Calculated properties

At the level of a mean-field microkinetic model on r²SCAN+rVV10//rev-vdW-DF2 (worse than guessing on published processes), thermal ALD of nickel on Ni(111) from (η3-allyl)(η5-cyclopentadienyl)nickel, then O2, then CH3OH (doses: 10 Pa for 2 s then 100 Pa for 10 s then 100 Pa for 10 s, with 5 s purges) (remark: this model missed its lab check; the model has no sink for the precursor's carbon, so any that stays limits growth; saturation is unsure, as dense layers rebuild the surface; self-limited growth, with solid C favoured) shows a net Ni loading per cycle at T = 200 °C of 0.28 atoms/nm².